We ran HSE06 on Ag7Pd [Fm-3m, No. 225] and found that its volume per atom is 17.3 Å^3/atom.

We ran PET-OMAD-S (machine-learned potential) on CaMg3Si2 [Pn-3m] and found that its volume per atom is 23.4 Å^3/atom.